Computed values

## Ge5Si2C3 (11-20) surface [R3m, No. 160], 5.2 Å film
PET-OMat-S (machine-learned potential) results
surface energy: 0.71 J m⁻²

## Ni2Ge [P63/mmc], Al substituting for Ge, 1 in 12
SevenNet-0 (machine-learned potential) results
energy of substitution: -0.83 eV